Ti_B in free-standing monolayer h-BN
functional: HSE06
remark: such values missed their lab check
trap level E_t − E_v (+1/0): 1.50 eV
position of the +1/0 defect transition level relative to E_vac: -5.07 eV
trap level E_t − E_v (0/-1): 5.01 eV
position of the 0/-1 defect transition level relative to E_vac: -1.55 eV

ScAl₇N₈ (Cm, no. 8), Co_Sc, ordered phase of the alloy
functional: r2SCAN with HSE06 band edges
remark: less sure for a partly filled d or f shell; the host's gap may be too narrow; this method missed its lab check
trap level E_t − E_v (+2/+1): 0.91 eV
trap depth E_c − E_t (+2/+1): 4.43 eV
trap level E_t − E_v (+1/0): 1.40 eV
trap depth E_c − E_t (+1/0): 3.94 eV
trap level E_t − E_v (0/-1): 2.69 eV
trap depth E_c − E_t (0/-1): 2.65 eV

diamond-cubic germanium, Hᵢ-V_Ge complex, total magnetization (μB): 1 for q = -2, 0 for q = -3
functional: DD-r2SCAN
remark: less sure for a partly filled level
trap level E_t − E_v (-2/-3): 0.59 eV
trap depth E_c − E_t (-2/-3): 0.11 eV

sinoite (disilicon dinitride oxide), Coᵢ
functional: r2SCAN with HSE06 band edges
remark: a lower state may be missing; less sure for a partly filled d or f shell; the host's gap may be too narrow
trap level E_t − E_v (-1/-2): 5.29 eV
trap depth E_c − E_t (-1/-2): 1.33 eV

4H-carborundum, V_Si-B_Si complex, hh configuration (hexagonal Si site + hexagonal Si site), total magnetic moment 1 μB for q = 0 and 0 μB for q = -1
functional: HISS
remark: the same atoms are lower as another defect; may be a broken-symmetry spin state; the spin is unsure; this method missed its lab check
trap level E_t − E_v (0/-1): 1.18 eV
trap depth E_c − E_t (0/-1): 2.50 eV

HfZrO4 (P-1), interstitial H, an ordered alloy
functional: DD-RSH-CAM
remark: a lower state may be missing; this method missed its lab check
trap level E_t − E_v (+1/-1): 4.78 eV
trap depth E_c − E_t (+1/-1): 1.73 eV

C-type dysprosium sesquioxide, Pᵢ
functional: DD-RSH-CAM
remark: a lower state may be missing; the host's gap may be too wide; this method missed its lab check; 4f levels left out
trap level E_t − E_v (+3/+1): 4.36 eV
trap depth E_c − E_t (+3/+1): 2.38 eV
trap level E_t − E_v (+1/-1): 4.73 eV
trap depth E_c − E_t (+1/-1): 2.00 eV
trap level E_t − E_v (-1/-3): 5.03 eV
trap depth E_c − E_t (-1/-3): 1.70 eV

α-quartz germanium(IV) oxide (P3₁21, no. 152), Alᵢ
functional: HSE06
remark: a lower state may be missing; the host's gap may be too narrow; this method missed its lab check
trap level E_t − E_v (+3/+1): 2.89 eV
trap depth E_c − E_t (+3/+1): 2.96 eV

C (Fd-3m), manganese substitutional
functional: HSE06
remark: less sure for a partly filled d or f shell; the host's gap may be too narrow; this method missed its lab check
trap level E_t − E_v (+1/0): 1.38 eV
trap depth E_c − E_t (+1/0): 3.92 eV
trap level E_t − E_v (0/-1): 3.10 eV
trap depth E_c − E_t (0/-1): 2.20 eV

alpha-aluminum(III) oxide, S_O, spin magnetic moments of 1 and 0 μB in charge states +3 and +2, respectively, metastable in charge state +3
functional: HISS
remark: one charge is never the lowest (negative U); this method missed its lab check
trap level E_t − E_v (+3/+2): 0.92 eV
trap depth E_c − E_t (+3/+2): 8.52 eV

InGaZnO₄ (indium gallium zinc oxide) (P2/m, no. 10), Oᵢ-Al_Ga complex, ordered cation arrangement, most stable geometry at each charge q
functional: DD-r2SCAN
remark: not checked against measurements
trap level E_t − E_v (+2/+1): 0.76 eV
pressure coefficient of ε(+2/+1) − E_V: -14 meV/GPa
pressure coefficient of the (+2/+1) transition level relative to the conduction band, as depth below the CBM: 37 meV/GPa

YAl₃N₄ (Cm, no. 8), C_N, ordered alloy, Wyckoff position 2a, neighbors: 2 Al + 2 Y, mean distance 1.99 Å
functional: HSE06
remark: the host's gap may be too narrow; not checked against measurements
trap level E_t − E_v (+3/+2): 1.41 eV
trap depth E_c − E_t (+3/+2): 2.33 eV
trap level E_t − E_v (0/-1): 2.12 eV
trap depth E_c − E_t (0/-1): 1.62 eV